Calculated properties

Sb substituting for Si at the coincidence interface of tetragonal MoSi₂(110) with TiN(001), 1.06 nm² of interface per solute atom, surface cell ratio 6:12, relative rotation 1.7°, residual TiN strain 2.7% / -3.8% by r2SCAN (remark: not checked against measurements; an idealized interface, with no sites tried inside the TiN) -> free-surface segregation energy from a substitutional site in bulk MoSi2 (negative if bound) (solute on the TiN fracture surface) -0.95 eV
Al in place of Mo at the coincidence heterointerface of tetragonal MoSi₂(110) and pure Ru(0001), one solute atom per 1.24 nm², with Ru strained 1.6% and 1.3% to fit a 7:19 surface-cell match at 4.2° rotation by r2SCAN (remark: not checked against measurements; an idealized interface, with no sites tried inside the Ru; a lower structure may exist; a lower, rearranged form isn't counted; the conductor would break within itself first) -> free-surface segregation energy from a substitutional site in bulk MoSi2 (negative if bound) (solute on the MoSi2 fracture surface) -3.26 eV